First-principles data

the reactant complex of the gas-phase abstraction Co(acac)2 + OH → Co(CH3C(O)CHC(CH2)O)(acac) + H2O, quintet; acac: acetylacetonate by ωB97X-D3(BJ) → net spin population on the first reactant fragment 3.60